Calculated properties

When holes in Ba3Ge6O12N2 (space group P-3) is calculated with HSE06 + SOC, the S (600 K, doping 1e+18 cm⁻³) is 774 uV/K, the S (600 K, doping 1e+19 cm⁻³) is 575 uV/K, the S (600 K, doping 1e+20 cm⁻³) is 377 uV/K and the S (600 K, doping 1e+21 cm⁻³) is 180 uV/K. When hexagonal VRbBr3 (space group #185) (at 300 kelvin) is calculated with r²SCAN+U+rVV10, the median heat-carrier speed in the least thermally conductive direction is 1.2 km/s and the median lifetime of heat-carrying phonons along the direction of lowest thermal conductivity is 2.5 ps. We ran r²SCAN+rVV10 on orthorhombic ordered Mg0.25Cd0.75Te (space group #38) (remark: without LO-TO splitting) and found that its top zone-centre optical mode is 255 cm^-1. We ran r²SCAN+rVV10 on orthorhombic Ba3SiS5 (space group #62) and found that its one-dimensional rms displacement of Ba atoms at 298 K is 0.106 Å, its one-dimensional rms displacement of Si atoms at 298 K is 0.088 Å and its one-dimensional rms displacement of S atoms at 298 K is 0.110 Å.